bare p(2x2) Si(100) slab with buckled Si–Si dimers, band of the symmetric N-C stretch of CH3 bonded to N (mixed with the rock of CH3 bonded to N; Si-N stretch of N bonded to two C and Si; one mode per cell) at the reacting site after the step SiMe3(NMe2) → SiMe3* + NMe2*, cell covering 1.2 square nanometres; GGA-PBEsol (remark: the product may have lower forms); band position (harmonic approximation) 982 cm-1
(0001) face of beta-Si3N4 carrying 6.0 NH2 sites and 6.0 NH sites per nm², band of the bend of NH bonded to two Si (the highest in wavenumber of 4 such; one mode per cell) at the reacting site after the step N-HfCl3* + NH3 → N-HfCl2(NH2)* + HCl (earlier: HfCl4 binds at N-H and loses Cl as HCl), cell covering 1.5 square nanometres; rev-vdW-DF2 (remark: such values missed their lab check in r2SCAN+rVV10; the product may have lower forms); band position (harmonic approximation) 1266 cm-1
monoclinic HfO2, B interstitial defect, charge -1, C1 symmetry, local vibrational mode: the only one, mainly a stretch of O-B; RPBE at r2SCAN's lattice (remark: its lab check passed, but had no case like this); harmonic wavenumber ν̃ 1058 cm-1
α-quartz SiO2, complex formed by a Mg-for-Si substitution and a C-for-O substitution, charge +1, C1 symmetry, local vibrational mode: the only one, mainly a stretch of O-C; PBEsol at r2SCAN's lattice (remark: its lab check passed, but had no case like this; may lie within the host's longitudinal optical band); harmonic vibrational frequency (72-site supercell, single k-point) 1283 cm-1
alpha-Al2O3 (R-3c), C on O's site next to Si on Al's site, charge -3, C1 symmetry, local vibrational mode: the 2nd highest of 2; RPBE at r2SCAN's lattice (remark: its lab check passed, but had no case like this); harmonic wavenumber ν̃ 959 cm-1